DFT results

r²SCAN run on hexagonal VN (P6₃/mmc, hexagonal), (10-10) surface, film 4.8 angstroms in thickness (remark: doubtful: it includes the strain energy of another functional's geometry) finished: surface energy = 2.31 J/m2